Formula & Space group & Functional & Remark & Energy relative to the Pnma phase [meV per atom] \\
\hline
zinc blende mercury monoxide & - & DFT (LDA) & doubtful: it includes the strain energy of another functional's geometry & 154.2 \\
rhodium monogermanide & #186 & r²SCAN+rVV10 & doubtful: it includes the strain energy of another functional's geometry & 628.5 \\
tungsten mononitride & #186 & SCAN & doubtful: it includes the strain energy of another functional's geometry & 130.8 \\
NaTi$_{2}$O$_{4}$ & #44 & PBEsol+SOC & doubtful: it includes the strain energy of another functional's geometry & 84.19 \\
PdGe & F-43m & AM05 & doubtful: it includes the strain energy of another functional's geometry & 562.4 \\
WP & I41md & DFT-HSE06 & doubtful: it includes the strain energy of another functional's geometry & 13.95 \\
carbon dioxide-III & #64 & r²SCAN+D4 & - & -3.93 \\
CdI2-type hafnium(IV) selenide & - & RPA@r²SCAN & - & -232.9 \\
HfNiGe & P-62m & MS-PBEl & doubtful: it includes the strain energy of another functional's geometry & 53.49 \\
uranium diantimonide & #205 & DFT (LDA) & doubtful: it includes the strain energy of another functional's geometry & 566.5 \\
carbon diselenide & #164 & mBEEF & doubtful: it includes the strain energy of another functional's geometry & 920.5 \\
SnBr2 & P42/mnm & r²SCAN+rVV10 & - & 61.01 \\